According to PET-OMat-S+D3(BJ) (machine-learned potential), a neutral K-site vacancy in tetragonal K₂HgSnSe₄ (I4̄2m) (32 atoms per supercell, pure elements as reference) has a defect formation enthalpy ΔH_f of 2.93 eV.
At the r2SCAN+SOC level, a neutral Hf-on-Ti antisite (site 2 of 3) in HfTi5N6 (P4/mmm) (48-atom cell, from the pure elements) (remark: doubtful: it includes the strain energy of another functional's geometry) shows a defect formation enthalpy ΔH_f of 0.28 eV.
According to r2SCAN+D3(BJ), a neutral In interstitial in monoclinic In₃Al₂NP₄ (Cm) (30 atoms per supercell, pure elements as reference) (remark: doubtful: it includes the strain energy of another functional's geometry) has a defect formation enthalpy ΔH_f of 3.29 eV.
According to r2SCAN, a neutral O interstitial defect in monoclinic Mo₄P₃As₅ (Cm) (36 atoms per supercell, pure elements as reference) has a defect formation enthalpy ΔH_f of -1.09 eV.
At the rVV10 level, a neutral Sn vacancy (site 4 of 4) in ZrSn4S2Se8 (P3m1) (45-atom cell, from the pure elements) shows a defect formation enthalpy ΔH_f of 3.89 eV.
According to HSE06, a neutral As-on-Sb antisite in triclinic La₆Sb₂AsTe₃ (P1̄) (36 atoms per supercell, pure elements as reference) (remark: doubtful: it includes the strain energy of another functional's geometry) has a defect formation enthalpy ΔH_f of -0.59 eV.
According to PET-OMat-S (machine-learned potential), a neutral In-on-Al antisite in orthorhombic CaInAlS₄ (Cmcm) (28 atoms per supercell, pure elements as reference) has a defect formation enthalpy ΔH_f of 1.44 eV.
At the HSE06 level, a neutral Fe-site vacancy in tetragonal Fe₄Co₄Ni₅ (I4/m) (26 atoms per supercell, pure elements as reference) (remark: doubtful: it includes the strain energy of another functional's geometry) shows a defect formation enthalpy ΔH_f of 1.65 eV.
At the PBEsol level, a neutral Ge vacancy in Ta5BGe3 (P63/mcm) (36-atom cell, from the pure elements) shows a defect formation enthalpy ΔH_f of 2.65 eV.
At the r2SCAN+D3(BJ)-ATM level, a neutral Ba-site vacancy (next to 2 Pt and 1 Rh) in rhombohedral Ba₈RhPt₃ (R3̄m) (24 atoms per supercell, pure elements as reference) shows a defect formation enthalpy ΔH_f of 2.70 eV.
At the SCAN level, a neutral S-site vacancy (site 6 of 6) in monoclinic HgZnS₂ (Pm) (24 atoms per supercell, pure elements as reference) (remark: doubtful: it includes the strain energy of another functional's geometry) shows a defect formation enthalpy ΔH_f of 1.86 eV.
At the r2SCAN-L level, a neutral Al-on-Ir antisite in tetragonal IrCu₂Al₃ (P4/mmm) (24 atoms per supercell, pure elements as reference) (remark: doubtful: it includes the strain energy of another functional's geometry) shows a defect formation enthalpy ΔH_f of 2.44 eV.
At the r2SCAN level, a neutral P-site vacancy in orthorhombic MoCoP (Pnma) (24 atoms per supercell, pure elements as reference) shows a defect formation enthalpy ΔH_f of 3.50 eV.
According to PBEsol, a neutral Al-site vacancy (site 2 of 3) in tetragonal Zr₂CoAl₈ (P4/mmm) (33 atoms per supercell, pure elements as reference) has a defect formation enthalpy ΔH_f of 1.56 eV.
At the AM05 level, a neutral Cr-on-W antisite in WCr2 (Fd-3m) (24-atom cell, Cr-rich) (remark: doubtful: it includes the strain energy of another functional's geometry) shows a defect formation enthalpy ΔH_f of 0.86 eV.
According to PET-OMat-S (machine-learned potential), a neutral Au-site vacancy (10-fold site) in hexagonal Au₄Ag₇ (P6̄m2) (33-site supercell, μ_Au at the Au-rich limit) has a defect formation enthalpy ΔH_f of 0.78 eV.
At the r2SCAN+SOC level, a neutral vanadium-site vacancy (site 1 of 7) in orthorhombic V₁₃Pd₃ (Amm2) (32-site supercell, μ_V at the V-rich limit) (remark: doubtful: it includes the strain energy of another functional's geometry) shows a defect formation enthalpy ΔH_f of 2.79 eV.
At the HSE06 level, a neutral Cu-on-Rh antisite in tetragonal RhCu₂In (I4̄m2) (32 atoms per supercell, pure elements as reference) (remark: doubtful: it includes the strain energy of another functional's geometry) shows a defect formation enthalpy ΔH_f of 0.81 eV.
At the HSE06 level, a neutral Se-site vacancy (site 1 of 3) in trigonal Mg₃Zn₅S₅Se₃ (P3m1) (64 atoms per supercell, pure elements as reference) (remark: doubtful: it includes the strain energy of another functional's geometry) shows a defect formation enthalpy ΔH_f of 3.71 eV.
At the r2SCAN+D3(BJ) level, a neutral N interstitial defect in cubic VIr₇ (Fm3̄m) (32-site supercell, μ_Ir at the Ir-rich limit) shows a defect formation enthalpy ΔH_f of 2.19 eV.
At the r2SCAN level, a neutral Te-on-Sc antisite in orthorhombic ScTeS (Cmcm) (36 atoms per supercell, pure elements as reference) shows a defect formation enthalpy ΔH_f of 5.24 eV.
At the HSE06 level, a neutral S-site vacancy (site 1 of 3) in monoclinic Zn₂STe (Cm) (36 atoms per supercell, pure elements as reference) shows a defect formation enthalpy ΔH_f of 3.77 eV.
According to r2SCAN+D3(BJ)-ATM, a neutral In-on-Ag antisite (site 2 of 3) in orthorhombic AuAg₅In₂ (Pbam) (32 atoms per supercell, pure elements as reference) has a defect formation enthalpy ΔH_f of 0.28 eV.
According to PBEsol, a neutral C-site vacancy (site 5 of 5) in rhombohedral ZrTi₃CrC₅ (R3m) (40 atoms per supercell, pure elements as reference) has a defect formation enthalpy ΔH_f of -0.40 eV.